At the r2SCAN+rVV10 level, 1T-TiSeS shows a magnetic moment of 0.00 μ_B/atom. According to r2SCAN, La₂MgGeO₆ (Fm-3m) has a formation energy per atom of -3.09 eV per atom. According to r2SCAN+rVV10 with independent particles and HSE06's gap, where absorption reaches 1 per μm, CsTaN2 (I-42d) (remark: by direct transitions alone, 0.08 eV above the indirect gap) has a photon energy at which the absorption coefficient reaches 1 μm⁻¹ of 3.32 eV. At the r2SCAN level, LiPt₃ (P-6m2) shows a formation energy per atom of -0.28 eV per atom. According to PBEsol, Pd₄CuAl₃ (Im-3m) has a formation energy per atom of -0.75 eV per atom. According to HSE06, Be4WO7 (F-43m) has a volume of 9.1 Å3/atom. According to r2SCAN, LiV₂ReO₉ (P4/n) has an electronic contribution to the dielectric constant of 3.93, a minimum optical vibrational frequency of 43 1/cm, a highest zone-centre phonon wavenumber with the longitudinal-optical (LO) correction of 1078 1/cm, a maximum principal refractive index n_max of 2.09 and a maximum principal value of the vanadium Born effective charge tensor of 8.00 e. At the r2SCAN level, NaSbBr₂F₂ (P-1) shows a formation energy per atom of -1.85 eV per atom.